First-principles data

We ran r²SCAN on PdTi$_3$N (Imma, orthorhombic) and found that its stiffness matrix element C$_{55}$ is 50.7 GPa.
When Ag2SF (Imma) is calculated with r²SCAN, the stiffness matrix element C$_{12}$ is 53.3 GPa.